- W-Cr compound W₇Cr₆ [R3̄m], (101̄1) slab, t_film = 12.4 Å: HSE06 (remark: doubtful: it includes the strain energy of another functional's geometry) surface energy 3.48 J/m2
- Cd4HgS4Se [R3m], (11-20) surface, 4.2 Å film: PBEsol surface energy 0.31 J/m2
- Rh-Cu compound Rh₄Cu [R3̄m], (101̄1) slab, t_film = 6.9 Å: HSE06 (remark: doubtful: it includes the strain energy of another functional's geometry) surface energy 2.38 J/m2
- La-Ni-Au compound La₂Ni₂Au [Cmmm], (110) slab, t_film = 11.3 Å: LDA (remark: doubtful: it includes the strain energy of another functional's geometry) surface energy 1.35 J/m2
- Ti-V compound Ti₃V [Cmcm], (010) slab, t_film = 8.4 Å: HSE06 (remark: doubtful: it includes the strain energy of another functional's geometry) surface energy 1.95 J/m2
- CuBi₃O₆ (copper bismuth oxide) [P2/m], (110) slab, t_film = 12.6 Å: MACE-MPA-0+D3(BJ) (machine-learned potential) surface energy 0.62 J/m2
- SrTeO₄ (strontium tellurate) [P2/c], (010) slab, t_film = 6.0 Å: HSE06 surface energy 0.40 J/m2
- Zr2MoB6 [P6/mmm], (10-10) surface, 13.9 Å film: SG4 (remark: doubtful: it includes the strain energy of another functional's geometry) surface energy 3.07 J/m2